First-principles data

[PBEsol ΔSCF on r2SCAN+rVV10 geometries] α-cristobalite SiO2(101) with 4.9 Q³ silanols/nm², C atom (in C12H34N4Zr; bonded to 2 H, N and C; one of 4 alike) of reacted Zr(NEtMe)4 (turned into C12H34N4Zr (with H2 from the slab, on O)), coverage 0.61 per nm² (remark: its lab check passed, but had no case like this; other products may be lower): C 1s BE (vs. E_vac of the adsorbate-free surface, one-point calibration to experiment) = 291.72 eV
[PBEsol ΔSCF on r2SCAN+rVV10 geometries] clean monoclinic HfO2(-111) surface, C atom (bonded to 3 H and N; one of 4 alike) of intact adsorbed SiMe2(NMe2)2, coverage 0.76 per nm² (remark: its lab check passed, but had no case like this; at best metastable, as a reacted form is lower): C 1s BE (vs. E_vac of the adsorbate-free surface, one-point calibration to experiment) = 291.01 eV
[PBEsol ΔSCF on r2SCAN+rVV10 geometries] bare (110)-oriented molybdenum surface, C atom (in C4H12NSi; bonded to 3 H and Si; C-Si 1.90 Å) of reacted SiMe3(NMe2) (split into C4H12NSi (on Mo) and CH3 (on Mo)), coverage 0.89 per nm² (remark: its lab check passed, but had no case like this; other products may be lower): C 1s core-level binding energy (CLBE, Fermi-level reference, aligned to one measured peak) = 284.23 eV
[RPBE ΔSCF on r2SCAN+rVV10 geometries] bare (0001)-oriented ruthenium surface, C atom (in CH3; bonded to 3 H, and to 2 Ru of the surface) of the adsorbed product of the step AlMe3 → AlMe2* + Me*, coverage 0.99 per nm² (remark: its lab check passed, but had no case like this; the product may have lower forms): C 1s core-level binding energy (CLBE, Fermi-level reference, aligned to one measured peak) = 283.96 eV